First-principles data

Task: estimate the DFT-PBEsol result for B2 NbRu in No. 221.
Answer: formation energy from the elements -0.2 eV/atom